Computed values

| Compound | Symmetry | Theory | Result |
|---|---|---|---|
| monoclinic BaY2SnSe6 | P21/m | r²SCAN | calculated density 5.35 g/cc; energy relative to the most stable decomposition products 78 meV per atom; E_coh 4.54 eV atom⁻¹ |
| MnFeSnSe3 | P21/m | r2SCAN+rVV10 | calculated density 5.76 g/cc; energy relative to the most stable decomposition products 71 meV per atom; E_coh 3.85 eV atom⁻¹; density of states at the Fermi level 0.10 per eV per atom |